{"formula": "AuSnSb(001) surface", "sg": "P213", "case": "13.3 Å thick layer", "xc": "r²SCAN+SOC", "remark": "doubtful: it includes the strain energy of another functional's geometry", "surface energy γ [J m-2]": 0.4}
{"formula": "Te(111) surface", "sg": "Pm-3m", "case": "10.9 Å thick layer", "xc": "r²SCAN", "remark": "doubtful: the cells may differ in a second way, such as a distortion that only some of them made, so their differences needn't come from the stated change", "surface energy γ [J m-2]": 0.2}
{"formula": "SrCu2As2", "sg": "P4/nmm", "case": "(100) surface, 8.5 Å film", "xc": "GGA-PBEsol", "surface energy γ [J m-2]": 0.9}
{"formula": "MgLa2N2", "sg": "I4/mmm", "case": "(100) surface, 9.3 Å film", "xc": "MS0", "remark": "doubtful: it includes the strain energy of another functional's geometry", "surface energy γ [J m-2]": 1.1}
{"formula": "CaLa5Au6", "sg": "Immm", "case": "(100) surface, 7.9 Å film", "xc": "MACE-MPA-0 (machine-learned potential)", "surface energy γ [J m-2]": 0.6}
{"formula": "VO2", "sg": "P-1", "case": "(100) surface, 9.2 Å film", "xc": "r²SCAN", "surface energy γ [J m-2]": 0.7}
{"formula": "TaAu5", "sg": "P-62m", "case": "(10-10) surface, 17.1 Å film", "xc": "optB88-vdW", "remark": "doubtful: it includes the strain energy of another functional's geometry", "surface energy γ [J m-2]": 1.6}
{"formula": "SrNbO3(100) surface", "sg": "I4/mcm", "case": "11.3 Å thick layer", "xc": "N12", "remark": "doubtful: it includes the strain energy of another functional's geometry", "surface energy γ [J m-2]": 1.2}
{"formula": "PtAu5(010) surface", "sg": "Cmmm", "case": "6.0 Å thick layer", "xc": "PET-OMat-S (machine-learned potential)", "surface energy γ [J m-2]": 0.9}
{"formula": "Na4TlI5(010) surface", "sg": "Immm", "case": "13.2 Å thick layer", "xc": "GGA-PBEsol", "surface energy γ [J m-2]": 0.1}
{"formula": "CsCaI3(10-10) surface", "sg": "R-3c", "case": "10.0 Å thick layer", "xc": "r²SCAN", "surface energy γ [J m-2]": 0.2}
{"formula": "RbCaSb", "sg": "P4/nmm", "case": "(100) surface, 10.7 Å film", "xc": "r²SCAN", "surface energy γ [J m-2]": 0.5}
{"formula": "NaMoF6(001) surface", "sg": "Fm-3m", "case": "12.6 Å thick layer", "xc": "r²SCAN+rVV10", "remark": "doubtful: it includes the strain energy of another functional's geometry", "surface energy γ [J m-2]": 0.1}
{"formula": "alpha-Ga2O3(0001) surface", "case": "4.5 Å thick layer", "xc": "PBEsol+D3", "remark": "doubtful: it includes the strain energy of another functional's geometry", "surface energy γ [J m-2]": 1.8}
{"formula": "NbRh3(111) surface", "sg": "Pm-3m", "case": "11.1 Å thick layer", "xc": "HSE12+SOC", "remark": "doubtful: it includes the strain energy of another functional's geometry", "surface energy γ [J m-2]": 2.7}
{"formula": "In2GeSTe2(11-20) surface", "sg": "P3m1", "case": "6.2 Å thick layer", "xc": "GGA-PBEsol", "surface energy γ [J m-2]": 0.3}